Calculated properties

When a Ga atom (bonded to 4 O; 3.75 Å from the defect) at an O vacancy (charge +2; the missing O was bonded to 2 Ga and 1 Zn; nearest metals Ga at 2.2 Å, Zn at 2.5 Å, Ga at 2.9 Å, Ga at 3.0 Å and Ga at 3.2 Å) in amorphous In-Ga-Zn oxide (In:Ga:Zn = 1:4:1) is calculated with r²SCAN (remark: not checked against measurements; a learned potential made the glass; includes a lasting rearrangement of the glass; without the cell's charged background, about 0.2 eV higher per unit of positive charge; with the core hole its sign may differ), the initial-state Ga 1s core-level shift (CLS) from the mean Ga binding energy in the defect-free film is 0.27 eV and the initial-state chemical shift of the Ga 1s XPS binding energy from the same atom's defect-free value is -0.19 eV. When Cd on Si's site in beta-Si3N4 (P63/m) (charge -1, spin 1/2, about Cs symmetry, nucleus: Si with 4 N at 1.73 to 1.74 Å, 3.3 Å from the atom with the most spin, mean of 2 alike) is calculated with r2SCAN on HSE06 geometries, the net spin within the atom's Voronoi cell is -0.001 electrons. When cleavage through a sheet of Ca on Al sites in the (01-12) plane of Al2O3 (R-3c) (corundum-type structure, 2.05 Ca per nm² or 1 per 2 primitive cells of the plane, neutral cell, cut between atomic planes 1.35 Å apart, with O outermost on both sides) is calculated with PBEsol on rescaled r2SCAN geometries (remark: not checked against measurements; may depend on the slab's thickness), the change in relaxed work of separation per Ca atom (bulk-to-surface segregation energy, negative if embrittling) is -2.77 eV, the relative shift of the relaxed separation work from the pure-crystal value is -24.6 % and the relaxed cleavage energy (sum over both faces) is 2.77 J/m^2. When the W(110)/TiN/W(110) heterostructure with bcc W and a melt-and-quench TiN layer of about 5 Å (lowest-E of 3 small models, layers in order from the bottom up, parallel close-packed rows) is calculated with LAK + Landauer transport (remark: the same calculation in r2SCAN missed its lab check on sharp joins of pure metals; a learned potential made the glass; the film has reacted with the leads), the specific resistance (resistance × area) is 3.88 fΩ m², the mean electron reflectance is 73.1 % and the Landauer conductance per unit area is 0.1885 ×10¹⁵ S/m². When the removal of one surface atom as Ge(g) on H-terminated Ge(110) (one H per top Ge) with 17.7 O per nm² adsorbed (lateral cell area of 1.36 nm²) is calculated with RPBE//r2SCAN+rVV10 (remark: not checked against measurements; a rebuilt layer, which a real surface needn't reach; an upper bound), the E_removal (easiest site found, any ligands from the surface) is 6.75 eV. We ran optB88-vdW//rev-vdW-DF2 on the reaction HCOOH* + F* → HCOO* + HF* on Ru(0001) precovered with 11.8 F per nm² (1.02 nm² cell) (remark: the same calculation in rev-vdW-DF2 missed its lab check on clean surfaces' barriers; only an estimate, as no saddle converged; it binds differently on the clean surface) and found that its transition-state energy relative to that on the clean surface, both referenced to the gas phase is 1.62 eV. When the saddle point of the gas-phase protolysis reaction SiH3N(CH3)2 + H2O2 → SiH2(N(CH3)2)(OOH) + H2 (on the singlet potential energy surface) is calculated with ωB97X-D3(BJ), the imaginary frequency ν‡ (absolute value) is 1194 cm⁻¹, the silicon–hydrogen interatomic distance for the additional bond joining the reactants is 1.84 angstrom, the MBO(Si–H) for the additional bond between reactants 1 and 2 is 0.20 and the total Hirshfeld charge of the reactant 1 fragment is 0.08 e. We ran r2SCAN on HSE06 geometries on the Ga_Al–Zn_Al pair in wurtzite aluminium nitride (P6_3mc, no. 186) (charge 0, spin 1/2, about Cs symmetry, nucleus: N with 3 Al at 1.90 Å and 1 Zn at 2.21 Å, with the most spin) (remark: in a test radical the isotropic part was over 25% off the all-electron value) and found that its ¹⁴N isotropic hyperfine coupling constant is 32.4 MHz and its ¹⁴N anisotropic hyperfine constant b (A∥ = a + 2b) is 25.7 MHz. When CO-covered Al-terminated Ni2Al3(10-11) (simulation cell of 1.21 nm² in the surface plane) is calculated with RPBE//rev-vdW-DF2 (remark: not checked against measurements; the surface itself rearranges; a forced packing, past saturation), the average adsorption energy per adsorbate at a coverage of 14.1 nm⁻² (negative if bound) is 0.01 eV. We ran r2SCAN + transition-state theory on a-In-Ga-Mg-O (In:Ga:Mg = 1:1:1) containing an H_i defect (structure 2, 154 atoms per cell) (remark: a learned potential made the glass; the activation energy is too high, to judge by measurements on In-Ga-Zn oxides) and found that its log10 of the defect diffusion coefficient in cm²/s for charge state +1 at 100 °C is -15.5, its log10 of the defect diffusion coefficient in cm²/s for charge state +1 at 200 °C is -13.0, its log10 of the defect diffusion coefficient in cm²/s for charge state +1 at 300 °C is -11.3 and its log10 of the defect diffusion coefficient in cm²/s for charge state +1 at 400 °C is -10.1. When an adlayer of MeCp on Si-terminated HfSi(210) (axes b < c < a) (simulation cell of 2.14 nm² in the surface plane) is calculated with RPBE//rev-vdW-DF2 (remark: not checked against measurements), the E_form per adsorbate (mean, 0.5 nm⁻², reference states CH4(g), H2(g)) is 6.64 eV, the E_form per adsorbate (mean, 0.9 nm⁻², reference states CH4(g), H2(g)) is 6.64 eV, the E_form per adsorbate (mean, 1.4 nm⁻², reference states CH4(g), H2(g)) is 6.68 eV, the E_form per adsorbate (mean, 1.9 nm⁻², reference states CH4(g), H2(g)) is 6.70 eV, the E_form per adsorbate (mean, 2.3 nm⁻², reference states CH4(g), H2(g)) is 7.01 eV and the E_form per adsorbate (mean, 2.8 nm⁻², reference states CH4(g), H2(g)) is 7.26 eV. We ran r2SCAN+rVV10 on rescaled r2SCAN geometries on a F_i center in Ta2AlC (P6_3/mmc, no. 194) (F absorbed from F2 gas into its preferred site, coordinated to 3 Al and 2 Ta) (remark: not checked against measurements) and found that its heat of solution without zero-point correction is -2.47 eV and its energy of solution corrected for zero-point vibrations using r2SCAN frequencies is -2.46 eV. We ran r2SCAN+rVV10 on the reaction Ge-Ge + H2O → Ge-OH + H-Ge of one molecule with one Ge-Ge bond in amorphous GeSe (at one 2.59 Å bond picked for a low transition state and for a low product, with the attacked Ge bonded to 2 Se and 1 Ge, and the leaving Ge to 3 Se and 1 Ge at angles of 107°, 116° and 122° to the bond) (remark: not checked against measurements; a learned potential made the glass) and found that its encounter complex energy relative to the infinitely separated molecule and glass is -0.07 eV. When a single Ti atom adsorbed on TiN(111) with a monolayer of NH in the positions the next N layer would occupy is calculated with RPBE (remark: the same calculation in r2SCAN+rVV10 missed its lab check on metal adatoms; it has partly or wholly broken a bond of the surface; an idealized termination), the adsorption energy relative to the free atom (negative = bound) is -5.716 eV. We ran RPBE on rescaled r2SCAN geometries on cleavage along the (10-11) plane of rhenium (P6_3/mmc, no. 194) (cut between atomic planes 1.75 Å apart, reconstructed in a cell of 5.24 × 5.51 Å at 105°) (remark: not checked against measurements; in r2SCAN the structure is unstable, or nearly so, even before it's strained) and found that its relaxed cleavage energy (sum over both faces, most stable structure found in r2SCAN) is 6.19 J/m^2. When a Ti atom (in Cl3Ti; bonded to 3 Cl, and to 2 Ge and 2 Si of the surface) of reacted TiCl4 (split into Cl3Ti (on Ge and Si) and Cl (on Si)) on bare Si0.5Ge0.5(100), with buckled dimers (p(2×2)) (coverage 0.82 per nm²) is calculated with r2SCAN+rVV10 (remark: one random arrangement of the alloy; other products may be lower), the height above the topmost non-hydrogen atom of the adsorbate-free surface is 1.2 angstrom. When a Si_Sb center in stibnite (diantimony trisulfide) (4c Wyckoff site, 5 S neighbors at an average of 2.70 Å, chemical potentials referenced to the elemental phases (Δμi = 0)) is calculated with r2SCAN+rVV10 with HSE06 band edges (remark: not checked against measurements), the formation energy (EF = Eg/2) is -0.20 eV and the most stable charge state with the Fermi level at midgap is 1 e. We ran GGA-PBEsol on Ni (Fm-3m) (in shear on (111) along [-1-12], other stresses relaxed) and found that its lowest phonon frequency on a small supercell's q-grid at shear strain γ = 14% (zone-center acoustic modes omitted, negative for an unstable mode) is 2.07 THz. We ran r2SCAN on HSE06 geometries on a Tc_Ge center in rutile germanium(IV) oxide (P4_2/mnm, no. 136) (charge -1, spin 1, about D2h symmetry, nucleus: O with 2 Ge at 1.83 to 1.85 Å and 1 Tc at 2.01 Å, 2.01 Å from the atom with the most spin, mean of 4 alike) and found that its ¹⁷O NQCC is 6.33 MHz and its net spin within the atom's Voronoi cell is 0.057 electrons. When magnesium grain-boundary diffusion along the CSL Σ5 (210)[001] symmetric tilt boundary in face-centred cubic iridium is calculated with r²SCAN (remark: this method missed its lab check), the diffusion activation energy along [001], including any defect formation is 2.97 eV, the diffusion activation energy along [1-20], including any defect formation is 3.25 eV, the change in diffusion activation energy from bulk to boundary (direction of lowest activation energy) is -1.29 eV and the effective boundary activation energy with segregation, Qgb + E_seg, minus the bulk activation energy (lowest-Q direction) is -1.81 eV. We ran GGA-PBEsol on Hf0.5Zr0.5O2 (polar orthorhombic Pca2₁) doped with Tm on 6.25% of the cation sublattice and charge-balanced by vacancies on 1.56% of O sites (no applied stress, one quasirandom Hf15Zr15Tm2O63 supercell, single-domain homogeneous reversal, Pbcm-mediated, O crossing from one side of the cation planes to the other) (remark: the same calculation in r2SCAN+rVV10 missed its lab check; real films switch at far lower fields) and found that its intrinsic coercive field for forward switching, from the steepest slope of the energy path is 17.6 MV/cm and its backward intrinsic coercive field (maximum-slope estimate from the switching path) is 16.5 MV/cm. When hafnium replacing one titanium atom 2.8 Å below the C54 TiSi2(131) surface terminated by silicon and titanium (indexed with a < b < c) is calculated with RPBE on rescaled rev-vdW-DF2 geometries (remark: the same calculation in rev-vdW-DF2 missed its lab check on pure metals), the substitution energy E_sub (Hf on the Ti site, elemental solid reference states) is 0.30 eV and the solute segregation energy (zero at the corresponding site 4.6 Å deep, negative where this site is more stable) is -0.04 eV. We ran r2SCAN molecular dynamics on the recoil ejection of Hf from the surface of hydroxylated monoclinic HfO2(-111), with 2.3 terminal OH, 2.3 bridging OH and 2.3 H2O per nm² (kick along the outward normal to the Hf atom, which has 6 Hf-O bonds to the surface and lies 2.31 Å below the highest atom, 1.31 nm² cell at 0 K, one trajectory after a recoil of 20.85 eV, the departing fragment being the kicked atoms with any ligands that hung on them, less any that have broken away) (remark: may be off, as the trajectory didn't conserve energy well) and found that its greatest force pulling the departing fragment back is 8.19 eV/Å and its rise of the departing fragment at the peak restoring force is 1.06 angstrom. When Ca at the Σ7 (321)[-111] symmetric tilt grain boundary in bcc Mo (substituting on the most compressed Mo site, one solute atom per 0.93 nm²) is calculated with r²SCAN (remark: this method missed its lab check), the dopant or impurity segregation energy, bulk Mo substitutional site as zero (negative if trapped) is -0.05 eV. We ran LAK on r2SCAN geometries on a Ga atom (with a share of the trapped electrons; neighbours O at 1.88, 1.91 and 1.92 Å; nearest metal Ga at 2.54 Å; 1.66 Å from the defect) at an O vacancy (charge 0; the missing O was bonded to 2 Ga and 1 Zn; nearest metals Ga at 1.5 Å, Ga at 1.7 Å, Zn at 2.5 Å, Ga at 3.5 Å and Ga at 3.8 Å) in a-Ga-Zn-O (cation ratio Ga:Zn = 1:1) (remark: such values missed their lab check; a learned potential made the glass) and found that its ⁷¹Ga quadrupole coupling C_Q (eQV_zz/h) is -15.5 MHz and its EFG tensor asymmetry is 0.74. We ran HSE on Pr-doped tetragonal (P42/nmc) Hf0.5Zr0.5O2 with Pr on 18.8% of cation sites and compensating vacancies on 4.69% of O sites (fully relaxed, single Hf13Zr13Pr6O61 SQS) (remark: not checked against measurements; the tetragonal cell is distorted, and is tetragonal only on average; nearer to cubic than to tetragonal; 4f levels left out) and found that its theoretical band gap Eg (counting any defect levels) is 5.40 eV. When diffusion of the interstitial O along the coincidence interface of tetragonal WSi2(110) with N-terminated TiN(111) (domain-matched at 4:9 surface unit cells, 0.2° twist, TiN carrying strains of 1.2% and 0.4%) is calculated with GGA-PBEsol (remark: the same calculation in r2SCAN missed its lab check; an idealized interface; some host atoms leave their sites in the lowest form), the diffusion barrier along [-111] is 1.28 eV, the in-plane migration barrier perpendicular to [-111] is 1.28 eV, the lowest activation energy for migration along the boundary minus that in the bulk is 0.32 eV and the migration barrier in the easiest direction minus the bulk's, plus the segregation energy is -3.51 eV. We ran ωB97M-V/SMD//B3LYP-D4 on the first transition state in the aqueous cleavage of the Si-Ge bond of SiH2-Ge on an edge of a ten-atom cage cut from silicon and capped with H, as on a (100) face, with Si elsewhere (a cluster model of SiGe) by HF (3 further explicit waters, etchant at 1 mol/L, associative path; at this point: Si-F forms and H transfer) and found that its Wiberg bond index (WBI) for the Si-Ge bond to the departing group is 0.59, its intrinsic atomic orbital partial charge on the central silicon atom is 0.73 e, its IAO partial charge of the leaving germanium atom is -0.29 e and its Wiberg bond index of the forming Si–F bond is 0.40. We ran DD-PBE0 on HSE06 geometries on a Pd_Zn center in zincite (zinc monoxide) (charge 0, spin 1, about Cs symmetry, nucleus: Zn with 4 O at 1.97 to 1.98 Å, 3.2 Å from the atom with the most spin) and found that its CQ(⁶⁷Zn) is 3.14 MHz and its net spin within the atom's Voronoi cell is 0.002 electrons. We ran r²SCAN on polar orthorhombic (Pca21) ZrO2 with La on 6.25% of the cation sites and Ta on 6.25% of the cation sites (clamped to the polar phase's (001) plane at 0% biaxial strain, in its own lowest orientation, one quasi-random Zr28La2Ta2O64 cell) (remark: not checked against measurements) and found that its theoretical band gap Eg (counting any defect levels) is 4.12 eV. When the gas-phase ion-pair formation e⁻ + W(CO)5(NMe3) → W(CO)4(NMe3)⁻ + CO⁺ + e⁻ is calculated with r2SCAN-D4//ωB97X-D3(BJ) (remark: not checked against measurements), the 0 K thermochemical threshold energy is 14.29 eV. We ran r2SCAN+rVV10 on the band of the Si-O stretch of OH bonded to Si (mixed with the motion of the slab's own bonds; the higher in wavenumber of 2 such; 2 modes per cell) at the reacting site after the step O-SiMe3* + ZrCl4 → O-ZrCl3* + SiMe3Cl (earlier: SiMe3(NMe2) binds at O-H and loses NMe2 as HNMe2) on α-cristobalite SiO2(101) with a single-silanol density of 4.9 nm⁻² (lateral cell size 1.6 nm²) (remark: such values missed their lab check in r2SCAN+rVV10; the product may have lower forms) and found that its harmonic vibrational frequency of the band's lowest mode is 970 cm⁻¹ and its highest harmonic frequency in the band is 986 cm⁻¹.